DFT results

*SiHCH3 → *SiCH3 + *H on t-WSi2(112) (tetragonal phase, Si-terminated) was studied in rev-vdW-DF2 (remark: the barrier may be too low, as DFT didn't follow the whole path), where its TS Si···H distance (bond cleavage) equals 2.03 Å, its imaginary frequency of the transition state (magnitude, rigid slab) equals 394 cm⁻¹, its q_Bader(ads) at the TS equals -0.06 e and its zero-point energy correction to the forward activation energy equals -0.06 eV. the reaction SiHCH3* → SiCH3* + H* on W(110) was studied in rev-vdW-DF2, where its TS Si···H distance (bond cleavage) equals 1.98 Å, its imaginary frequency of the transition state (magnitude, rigid slab) equals 439 cm⁻¹, its q_Bader(ads) at the TS equals -0.38 e and its zero-point energy correction to the forward activation energy equals -0.05 eV. Within rev-vdW-DF2, the reaction SiH2Br2* → SiHBr2* + H* on Si/Ti-terminated C54-TiSi2(131) (axes a < b < c) (remark: the barrier may be too low, as DFT didn't follow the whole path; it probably has a faster way to split) is found to have a TS Si···H distance (bond cleavage) of 2.15 Å, an imaginary frequency of the transition state (magnitude, rigid slab) of 648 cm⁻¹, a q_Bader(ads) at the TS of -1.15 e and a zero-point energy correction to the forward activation energy of -0.09 eV. SiHCl3(ads) → SiCl3(ads) + H(ads) on hexagonal MoSi2(10-11) (Si termination) was studied in rev-vdW-DF2 (remark: DFT didn't follow the whole path), where its TS Si···H distance (bond cleavage) equals 1.54 Å, its imaginary frequency of the transition state (magnitude, rigid slab) equals 106 cm⁻¹, its q_Bader(ads) at the TS equals -0.12 e and its zero-point energy correction to the forward activation energy equals -0.05 eV. the elementary step SiH2OH* + * → SiHOH* + H* on Mo(110) was studied in rev-vdW-DF2, where its TS Si···H distance (bond cleavage) equals 1.93 Å, its imaginary frequency of the transition state (magnitude, rigid slab) equals 436 cm⁻¹, its q_Bader(ads) at the TS equals -0.55 e and its zero-point energy correction to the forward activation energy equals -0.06 eV. Within rev-vdW-DF2, the reaction SiH3OCH3* → SiH2OCH3* + H* on Si-terminated NbSi2(10-12) is found to have a TS Si···H distance (bond cleavage) of 1.98 Å, an imaginary frequency of the transition state (magnitude, rigid slab) of 466 cm⁻¹, a q_Bader(ads) at the TS of -0.86 e and a zero-point energy correction to the forward activation energy of -0.05 eV. Within rev-vdW-DF2, SiH3Cl(ads) → SiH2Cl(ads) + H(ads) on NiSi(010) (Ni/Si termination, b < a < c) is found to have a TS Si···H distance (bond cleavage) of 2.23 Å, an imaginary frequency of the transition state (magnitude, rigid slab) of 435 cm⁻¹, a q_Bader(ads) at the TS of -0.09 e and a zero-point energy correction to the forward activation energy of -0.05 eV. Si3H8* dissociation to SiH3SiHSiH3* + H* over Si-precovered, Si-terminated CoSi2(111) (16.1 adatoms/nm²) (1.12 nm² of surface per periodic cell) was studied in rev-vdW-DF2, where its TS Si···H distance (bond cleavage) equals 1.73 Å, its imaginary frequency of the transition state (magnitude, rigid slab) equals 429 cm⁻¹, its q_Bader(ads) at the TS equals -0.21 e and its zero-point energy correction to the forward activation energy equals -0.10 eV. Within rev-vdW-DF2, SiH2Cl2_ads → SiHCl2_ads + H_ads on silicon-terminated TaSi2(10-12) is found to have a TS Si···H distance (bond cleavage) of 2.03 Å, an imaginary frequency of the transition state (magnitude, rigid slab) of 453 cm⁻¹, a q_Bader(ads) at the TS of -0.78 e and a zero-point energy correction to the forward activation energy of -0.05 eV. Within rev-vdW-DF2, the elementary step SiHCl3* + * → SiCl3* + H* on Ru(0001) (remark: it probably has a faster way to split; the saddle is mainly another motion than the bond's breaking) is found to have a TS Si···H distance (bond cleavage) of 1.48 Å, an imaginary frequency of the transition state (magnitude, rigid slab) of 25 cm⁻¹, a q_Bader(ads) at the TS of -0.01 e and a zero-point energy correction to the forward activation energy of 0.00 eV. the surface reaction SiH2N(CH3)2_ads → SiHN(CH3)2_ads + H_ads on CoSi(100), Co/Si termination was studied in rev-vdW-DF2, where its TS Si···H distance (bond cleavage) equals 2.36 Å, its imaginary frequency of the transition state (magnitude, rigid slab) equals 250 cm⁻¹, its q_Bader(ads) at the TS equals 0.12 e and its zero-point energy correction to the forward activation energy equals -0.06 eV. the dissociation of Si2H6* into SiH3SiH2* and H* on the Si-terminated HfSi(210) surface (lattice parameters b < c < a) was studied in rev-vdW-DF2, where its TS Si···H distance (bond cleavage) equals 2.06 Å, its imaginary frequency of the transition state (magnitude, rigid slab) equals 639 cm⁻¹, its q_Bader(ads) at the TS equals -0.86 e and its zero-point energy correction to the forward activation energy equals -0.08 eV.